First-principles data

Compound  Space group  System  Functional  Remark  Result
Zr6Co4GeSi5  Cm  neutral interstitial Si, 48-atom cell  GGA-PBEsol  -  DOS within ~0.4 eV of EF 0.694 states/eV per atom
ZrMoSe2Te2  P3m1  Sb dopant on a Se site (next to 3 Zr), 25% Sb  GGA-PBE  -  DOS within ~0.4 eV of EF 0.469 states/eV per atom
YCuAs2  P4/nmm  Zn substituting for As (8-fold site), 1 in 16  GGA-PBE  -  DOS within ~0.4 eV of EF 0.214 states/eV per atom
Pt3Se4Te2  P3m1  Cl dopant on a Se site (site 1 of 4), 1 in 16  optB88-vdW  -  DOS within ~0.4 eV of EF 0.323 states/eV per atom
intermetallic Ni4AgCuSn2  P4/mmm  -  LDA  -  DOS within ~0.4 eV of EF 0.537 states/eV per atom
intermetallic Pt5Rh3  I4/mmm  neutral O in an interstitial position, 32-atom cell  GGA-PBEsol  -  DOS within ~0.4 eV of EF 1.460 states/eV per atom
zirconium cobalt germanide (ZrCo6Ge6)  P-31m  Bi dopant on a Ge site (site 3 of 3), 1 in 18  GGA-PBE  -  DOS within ~0.4 eV of EF 0.771 states/eV per atom
hafnium titanium tin sulfide (HfTiSn2S8)  P1  Bi dopant on a Sn site (site 2 of 2), 1 in 4  TPSS  -  DOS within ~0.4 eV of EF 0.169 states/eV per atom
tantalum niobium carbide (TaNbC2)  R-3m  -  WC  -  DOS within ~0.4 eV of EF 0.343 states/eV per atom
tin germanide (SnGe9)  R3m  -  GFN1-xTB (tight binding)  -  DOS within ~0.4 eV of EF 0.077 states/eV per atom
1T'-molybdenum(IV) telluride  -  Sb dopant on a Te site (site 2 of 4), 6.25% Sb  LDA  -  DOS within ~0.4 eV of EF 0.372 states/eV per atom
Ti3Ta3Al2C4  P-3m1  Ga substituting for Al, 25% Ga  GGA-PBE  -  DOS within ~0.4 eV of EF 0.294 states/eV per atom
FeCo8S8  Fm-3m  -  GGA-PBEsol  -  DOS within ~0.4 eV of EF 0.440 states/eV per atom
Hf6ZrTiC2N6  Pm  neutral C vacancy defect (site 1 of 2), 32-atom cell  GGA-PBE  -  DOS within ~0.4 eV of EF 0.332 states/eV per atom
AlB2-type VB2  P6/mmm  -  GGA-PBEsol  -  DOS within ~0.4 eV of EF 0.384 states/eV per atom
niobium tungsten molybdenum silicide (NbW2MoSi8)  Cmmm  Ga dopant on a Si site (next to 3 Nb, 5 Si and 2 W), 12.5% Ga  GGA-PBEsol  -  DOS within ~0.4 eV of EF 0.305 states/eV per atom
intermetallic FeNi4  C2/m  Pt dopant on a Ni site, 1 in 24  GGA-PBE  -  DOS within ~0.4 eV of EF 1.162 states/eV per atom; spin polarisation of the electronic states near the Fermi level -60.58 %; total spin magnetic moment of the cell 31.44 Bohr magnetons; maximum site-projected spin moment 2.817 Bohr magnetons
β-AuSe  C2/m  P substituting for Se, 1 in 18  PBE+D3  -  DOS within ~0.4 eV of EF 0.228 states/eV per atom
Si4GeC3  P-43m  -  r²SCAN  doubtful  DOS within ~0.4 eV of EF 0.086 states/eV per atom
platinum palladium selenide (PtPdSe4)  P2/m  neutral Pd antisite on the Se site (next to 2 Pd and 1 Pt), 24-atom cell  optB88-vdW  -  DOS within ~0.4 eV of EF 0.358 states/eV per atom
Pt3Se4S2  R3  neutral S-on-Se antisite (site 1 of 2), 36-atom cell  PBE+D3(BJ)  -  DOS within ~0.4 eV of EF 0.212 states/eV per atom
Ti3VC2N2  R3m  S dopant on a C site (next to 3 Ti and 3 V), 25% S  LAK  -  DOS within ~0.4 eV of EF 0.457 states/eV per atom
TiZrS2Se2  P-3m1  neutral O in an interstitial position, 24-atom cell  LDA  -  DOS within ~0.4 eV of EF 0.351 states/eV per atom
Ti2RuAl  P4/mmm  -  TPSS  doubtful: the average over energy may be far from the value at the Fermi level itself, and can even change the other way  DOS within ~0.4 eV of EF 0.788 states/eV per atom